ordered Mg<sub>0.25</sub>Hg<sub>0.75</sub>S<sub>0.5</sub>Se<sub>0.5</sub> (R-3m, rhombohedral) | LDA (remark: doubtful: it includes the strain energy of another functional's geometry) | formation energy -0.4 eV/atom
SrAsH (R3m, rhombohedral) | r2SCAN+rVV10 | mean electron effective mass 0.37 m_e
Mn<sub>3</sub>FeCo<sub>4</sub> (P4/mmm, tetragonal) | MEAM (force field) | elastic constant C44 104.5 GPa | Poisson's ratio (Hill average) 0.395 | longitudinal speed of sound in a polycrystal 5.385 km/s | transverse speed of sound in a polycrystal 2.241 km/s | elastic Debye temperature 335.0 K
Ni<sub>2</sub>AgCu<sub>5</sub> (Pmm2, orthorhombic), uniaxial strain ∥ [100]: -2% | r2SCAN | longest distance from Ag to its first shell of neighbours 2.775 Å | mean transverse strain 0.732 %
LaNi<sub>2</sub>B<sub>2</sub>C (I4/mmm, tetragonal), in the unit cell of UNi<sub>2</sub>B<sub>2</sub>C | optB86b-vdW | density of states within about 0.4 eV of the Fermi level 0.437 states/eV per atom
RbRuF<sub>6</sub> (R-3m, rhombohedral) | PBEsol | shear modulus (Hill average) 7.75 GPa | Young's modulus (Hill average) 20.15 GPa | elastic constant C11 31.85 GPa | elastic constant C12 13.47 GPa | elastic constant C13 7.08 GPa | elastic constant C33 32.29 GPa
Pd<sub>8</sub>SbP<sub>2</sub> (C2/m, monoclinic) | HSE06 | volume 15 Å³/atom
Hf5ZrSe8 (P1), +1% uniaxial strain along [001], other dimensions held | MVS | calculated band gap 0.0 eV